First-principles data

Q: What does DFT-PBEsol give for Ga2Al5P4Bi3 (space group R3m)?
A: The C33 is 119.5 GPa, the C44 is 24.78 GPa, the Poisson's ratio (Voigt–Reuss–Hill average) is 0.292, the longitudinal wave velocity of the polycrystalline aggregate is 4.429 km/s, the transverse elastic wave velocity in the polycrystal is 2.401 km/s and the elastic-constant Debye temperature T_D is 273.6 K.

Task: estimate the DFT-PBEsol result for Cs2CuAuC4 (space group P4/mmm).
Answer: C33 325.9 GPa, C44 0.73 GPa and Poisson's ratio (Voigt–Reuss–Hill average) 0.304

Q: What does DFT-PBEsol give for Pt4Cu3Al (space group I4/mmm)?
A: The C33 is 240.9 GPa, the C44 is 108.0 GPa, the Poisson's ratio (Voigt–Reuss–Hill average) is 0.351, the longitudinal wave velocity of the polycrystalline aggregate is 4.560 km/s, the transverse elastic wave velocity in the polycrystal is 2.183 km/s and the elastic-constant Debye temperature T_D is 307.6 K.

Task: estimate the DFT-r2SCAN result for Cd3Mg3S2Te4 (space group P3m1).
Answer: C33 72.39 GPa, C44 12.31 GPa, Poisson's ratio (Voigt–Reuss–Hill average) 0.350, longitudinal wave velocity of the polycrystalline aggregate 3.766 km/s, transverse elastic wave velocity in the polycrystal 1.808 km/s and elastic-constant Debye temperature T_D 193.2 K

Q: What does DFT-r2SCAN give for CsRbPtCl4Br2 (space group I-4m2)?
A: The C33 is 18.53 GPa, the C44 is 9.06 GPa, the Poisson's ratio (Voigt–Reuss–Hill average) is 0.259, the longitudinal wave velocity of the polycrystalline aggregate is 2.320 km/s, the transverse elastic wave velocity in the polycrystal is 1.324 km/s and the elastic-constant Debye temperature T_D is 139.7 K.

Task: estimate the DFT-PBEsol result for LuNiSi (space group I4_1md) (using the CeNiSi cell parameters).
Answer: C33 151.8 GPa, C44 44.05 GPa, Poisson's ratio (Voigt–Reuss–Hill average) 0.295, longitudinal wave velocity of the polycrystalline aggregate 4.205 km/s, transverse elastic wave velocity in the polycrystal 2.269 km/s and elastic-constant Debye temperature T_D 286.9 K

Task: estimate the DFT-PBEsol result for Y3PdNiCuSi3 (space group P-6).
Answer: C33 193.2 GPa, C44 80.88 GPa, Poisson's ratio (Voigt–Reuss–Hill average) 0.277, longitudinal wave velocity of the polycrystalline aggregate 5.647 km/s, transverse elastic wave velocity in the polycrystal 3.138 km/s and elastic-constant Debye temperature T_D 403.0 K

Task: estimate the DFT-PBEsol result for Mg2Sc2Cu (space group I4/mmm).
Answer: C33 62.25 GPa, C44 53.03 GPa, Poisson's ratio (Voigt–Reuss–Hill average) 0.265, longitudinal wave velocity of the polycrystalline aggregate 5.470 km/s, transverse elastic wave velocity in the polycrystal 3.094 km/s and elastic-constant Debye temperature T_D 375.5 K

Q: What does BEEF-vdW give for BeMgO2 (space group I-42d)?
A: The C33 is 161.4 GPa, the C44 is 124.9 GPa, the Poisson's ratio (Voigt–Reuss–Hill average) is 0.289, the longitudinal wave velocity of the polycrystalline aggregate is 9.282 km/s, the transverse elastic wave velocity in the polycrystal is 5.055 km/s and the elastic-constant Debye temperature T_D is 796.7 K.

Q: What does BLYP give for Ta2PdSb3 (space group P-4m2)?
A: The C33 is 188.6 GPa, the C44 is 38.76 GPa, the Poisson's ratio (Voigt–Reuss–Hill average) is 0.322, the longitudinal wave velocity of the polycrystalline aggregate is 4.015 km/s, the transverse elastic wave velocity in the polycrystal is 2.056 km/s and the elastic-constant Debye temperature T_D is 244.4 K.

Q: What does DFT-r2SCAN give for MgTiN2 (space group I-42d)?
A: The C33 is 195.8 GPa, the C44 is 95.01 GPa, the Poisson's ratio (Voigt–Reuss–Hill average) is 0.314, the longitudinal wave velocity of the polycrystalline aggregate is 8.478 km/s, the transverse elastic wave velocity in the polycrystal is 4.418 km/s and the elastic-constant Debye temperature T_D is 634.5 K.

Task: estimate the DFT-PBEsol result for Mg3Ni2In2 (space group R-3m).
Answer: C33 112.7 GPa, C44 31.44 GPa, Poisson's ratio (Voigt–Reuss–Hill average) 0.317, longitudinal wave velocity of the polycrystalline aggregate 4.542 km/s, transverse elastic wave velocity in the polycrystal 2.350 km/s and elastic-constant Debye temperature T_D 302.5 K